Computed values

compound; symmetry; case; measured; theory; result
ZrPtS2Se2; -; sheet, +1.5% biaxial strain in its plane; -; GLLB-SC; calculated lowest direct band-gap energy E_dir 1.639 eV
α-SnO; P4/nmm; under biaxial strain of +3% in the (001) plane; "unstrained SnO (litharge type (B10), P4/nmm): a = 3.802, c = 4.836 Å (299 K); unstrained SnO (tetragonal, P4/nmm): density = 6.446 g/cm³ (273 K)"; rev-vdW-DF2; "cell length a 3.961 Å; lattice parameter c 4.722 Å; ρ 6.039 g/cm³; nearest-neighbor distance averaged over all atoms 2.275 Å; shortest Sn nearest-neighbour distance 2.275 Å; maximum first-shell Sn–neighbour separation r_max 2.275 Å"
ordered Ge₁.₅Si₁.₅N₄; Pm; -; -; LDA; V/N 11 Å³ per atom
tantalum vanadium molybdenum silicide TaVMoSi₆; P2; under biaxial strain of -2.4% in the (001) plane; -; PBE; "maximum first-shell Si–neighbour separation r_max 3.239 Å; strain along the (001) plane normal 1.321 %"